Computed values

When stannite-type CdCu<sub>2</sub>SnTe<sub>4</sub> is calculated with HSE06, the theoretical smallest valence-to-conduction band gap at the same k-point is 0.673 eV.

We ran rVV10 on triclinic BrClIY (space group P-1, #2) (uniaxial strain ∥ [010]: -0.5%) and found that its theoretical smallest valence-to-conduction band gap at the same k-point is 2.442 eV.

We ran SOGGA on LiCoSi2O6 (space group R3) and found that its theoretical smallest valence-to-conduction band gap at the same k-point is 1.644 eV.

When cubic Ba<sub>2</sub>O<sub>6</sub>SnTi (space group Fm-3m, #225) is calculated with HSE06, the theoretical smallest valence-to-conduction band gap at the same k-point is 4.619 eV.

We ran HSE06 on LiYTi2O6 (space group R3) and found that its theoretical smallest valence-to-conduction band gap at the same k-point is 4.872 eV.

We ran HSE06 on alpha-O<sub>2</sub>Pb (uniaxial strain ∥ [100]: -2.4%) and found that its theoretical smallest valence-to-conduction band gap at the same k-point is 0.176 eV.

When Sc2SO5 (space group P1) (at 5 GPa) is calculated with PBEsol, the theoretical smallest valence-to-conduction band gap at the same k-point is 3.892 eV.

When cubic LiRuSiV (space group F-43m, #216) (in the unit cell of LiTaRuSi) is calculated with HSE06, the theoretical smallest valence-to-conduction band gap at the same k-point is 1.447 eV.